Formula & Space group & Case & Functional & Remark & Result \\
\hline
Cr2Mn & P-3m1 & (10-11) surface, 9.9 Å film & vdW-DF3-opt1 & doubtful: it includes the strain energy of another functional's geometry & surface energy 3.67 J/m² \\
CoSn$_2$ & I4/mcm, tetragonal & - & MACE-MPA-0 (machine-learned potential) & - & energy of formation -0.07 eV per atom \\
BaTi5O11 & P21/c & neutral Ti vacancy (site 3 of 5), 68-atom cell & PBEsol+SOC & - & net spin moment of the cell 1.999 μB; largest spin moment on one atom 0.678 μB; largest orbital moment on one atom, in size 0.004 μB \\
CdNi3O4 & Pm-3n & - & hybrid DFT (HSE06) & doubtful & calculated band gap 1.78 eV \\
Sr$_2$LaYO$_8$ & Cm, monoclinic & - & M11-L & - & density of states within about 0.4 eV of the Fermi level 0.903 states/eV per atom \\
Ca2PtAu & Amm2 & neutral Ca vacancy (next to 3 Au and 4 Pt), 24-atom cell & DFT (r2SCAN) & - & density of states within about 0.4 eV of the Fermi level 0.322 states/eV per atom \\
Mg$_2$RhSi & P6$_3$/mmc, hexagonal & (10$\bar{1}$0) face, 3.6 Å film & r²SCAN+SOC & doubtful: it includes the strain energy of another functional's geometry & surface energy 1.47 J/m² \\
HfCo$_2$Al & Fm$\bar{3}$m, cubic & neutral Co vacancy defect (VCo), 32-atom cell, from the pure elements & MACE-MPA-0 (machine-learned potential) & - & defect formation energy 1.15 eV \\
Hf2Pt2S3Se5 & - & As substituting for S (site 1 of 3) in a sheet, 1 in 9 & DFT (r2SCAN) & - & lattice constant a 7.378 Å; lattice constant b 12.28 Å; height between the outermost atoms 3.202 Å; mean distance from the doped site to its 3 nearest neighbours 2.626 Å; change in area per atom 0.621 % \\
SrPbScBiO$_6$ & R3, rhombohedral & - & DFT (LDA) & - & calculated band gap 1.37 eV \\
Sr$_2$PtZn & P2$_1$/m, monoclinic & - & SevenNet-0 (machine-learned potential) & without LO-TO splitting & top optical phonon 137 cm⁻¹ \\
SrNb$_6$Sn$_6$ & P6/mmm, hexagonal & neutral Sn vacancy defect (VSn) (site 1 of 3), 26-atom cell & DFT (LDA) & - & density of states within about 0.4 eV of the Fermi level 0.767 states/eV per atom \\
FeCo2Ni & P3m1 & - & MEAM (force field) & - & shear modulus (Hill average) 79.20 GPa; Young's modulus (Hill average) 209.7 GPa; elastic constant C11 313.3 GPa; elastic constant C12 149.7 GPa; elastic constant C13 131.5 GPa; elastic constant C33 333.1 GPa \\
Ca$_3$PCl$_3$ & Pm$\bar{3}$m, cubic & - & hybrid DFT (HSE06) & - & energy of formation -2.14 eV per atom \\
AgPSe & Pnma, orthorhombic & (100) face, 12.3 Å film & HISS+SOC & doubtful & electron affinity 4.52 eV \\
CdSn$_7$O$_8$ & Pmm2, orthorhombic & 2D form, 2 layers & hybrid DFT (HSE06) & doubtful & ionization potential 5.00 eV \\